DFT results

HSE06 run on vanadium dioxide(R), [110] axis strained uniaxially by -0.75% finished: largest local spin magnetic moment μ_spin = 0.894 Bohr magnetons
r2SCAN run on CsTlCu2Cl4 [I222] finished: directionally averaged hole effective mass (harmonic mean) = 2.179 m_0
PBEsol+D3(BJ) run on CdZn4S2Se3 [I-4m2] finished: C33 = 99.93 GPa, C44 = 34.36 GPa, ν (Hill average) = 0.341, polycrystalline P-wave velocity = 4.618 km s⁻¹, shear sound speed (polycrystalline) = 2.269 km s⁻¹, Debye temperature Θ_D from the average sound velocity = 270.5 K
PBEsol run on Bi2CF2 [P-3m1] finished: atomic volume = 16.7 Å^3/atom
PBEsol run on ordered Sn0.25Ge0.125Si0.625 [P1] finished: incompressibility = 72 GPa
PET-OMat-S (machine-learned potential) run on BaSrRhPb [R3m] finished: C44 = 16.06 GPa, ν (Hill average) = 0.372
r2SCAN run on Ge2Zn2STe3 [P4/mmm] finished: atomic volume = 23.5 Å^3/atom
MACE-MPA-0 (machine-learned potential) run on ZnGaAlSe4 [I-4] finished: lowest zone-centre optic mode frequency (negative when imaginary) = 75.47 1/cm
r2SCAN run on Ca2ScRuO6 [C2/m] finished: total magnetic moment per atom = 0.30 Bohr magnetons per atom
PBEsol run on ZrNi2Hg3 [P6/mmm] finished: ΔH_f = 0.17 eV per atom
PBE0-1/3 run on CrSi2 (chromium disilicide) [Fddd], under +3.38% shear between [010] and [100] finished: calculated direct gap E_g,dir = 2.188 eV, median optical transition energy = 5.268 eV [measured: unstrained CrSi2 (P6222): smallest direct gap = 0.67 eV (optical absorption)]
SCAN+rVV10 run on Sn2S2TeSe [Pmc21] (remark: doubtful: it includes the strain energy of another functional's geometry) finished: ΔH_f = -0.32 eV per atom